According to PBE, Li2GeN2 (space group I4/mmm) has a m_e* of 0.57 m_e. At the PBEsol level, K2PdBr4 (potassium tetrabromopalladate) (space group P4/mmm) shows a heat of formation of -1.29 eV atom⁻¹. Experiment gives it a formation enthalpy of -908.8 kJ/mol. According to PBEsol, TaAs2 (tantalum diarsenide) (space group I4/mmm) has a density of 11.24 g/cm3, an average nearest-neighbor distance ⟨d_NN⟩ of 2.756 Å, an a-axis lattice constant of 3.393 Å, a lattice constant c of 8.491 Å and an average of the 10 shortest interatomic distances from the As site of 2.799 Å. Experiment gives TaAs2 (NbAs2 type, C2/m) a density of 10.34 g/cm³ (X-ray density, X-ray diffraction). According to PBEsol, GaAlN2 (space group P4/mmm) has an elastic stiffness c33 of 396.2 GPa, an elastic stiffness c44 of 254.0 GPa, a ν (Hill average) of 0.205, a speed of sound (longitudinal, polycrystalline) of 9.182 km s⁻¹, a shear sound speed (polycrystalline) of 5.596 km s⁻¹ and an elastic-constant Debye temperature T_D of 888.8 K. According to MACE-MPA-0 (machine-learned potential), TiF2 (titanium(II) fluoride) (space group Fm-3m) has a lowest q = 0 optical phonon frequency ν_opt (minus sign if imaginary) of 215.3 cm⁻¹. According to LDA, Al2PAs (space group R3m) has a heat of formation of -0.54 eV atom⁻¹. According to GW (G0W0 from PBE), zinc-blende AlP (space group F-43m) (-2% biaxial strain in the (001) plane) has a calculated band-gap energy of 2.17 eV. When unstrained AlP (zincblende, F-43m) is measured, the band gap is 2.45 eV (298 K, indirect). At the MS2 level, MgZnSSe (space group P3m1) (at 1.5 GPa) shows a volume of 22.2 Å³/atom.